Calculated properties

With DFT (PBEsol), we obtain for the (110) NbMo₄Cr surface (space group P4/mmm) (8.8 Å thick film) a density of states within about 0.2 eV of the Fermi level of 0.870 states/eV per atom.

Calculations on the neutral Vac_Ti defect (site 3 of 4) in Ti₄Cu₃Al (space group P4mm) (supercell of 32 atoms) with DFT (PBEsol) yield a density of states within about 0.4 eV of the Fermi level of 0.677 states/eV per atom.

With r2SCAN meta-GGA, we obtain for Sr₂CdBi₂ (space group Cmc2₁) a mean electron effective mass of 0.05 electron masses.

Calculations on the Hf_Al defect (6-fold site) in delta-Pd₂Al₃ (1-in-27 replacement) with r2SCAN+SOC yield a density of states within about 0.4 eV of the Fermi level of 0.228 states/eV per atom.